Simulation summary

1. AuSi (Cmcm), compare: mixture: RPBE volume calculated with the RPBE functional 23.71 Å3/atom, E_form (GGA-RPBE) -0.087 eV/atom